Simulation summary

Crystal, Space group, Theory, Result
Au₃Sb₄Y₃, No. 220, r²SCAN, mean Bader charge on yttrium atoms 1.80 e; mean Bader charge on gold atoms -1.21 e; mean Bader charge on antimony atoms -0.44 e
Ga₉Ni₄Ti₁₁, No. 65, r²SCAN, shortest Ti–Ni distance 2.47 Å; shortest Ni–Ga distance 2.56 Å; shortest Ti–Ga distance 2.73 Å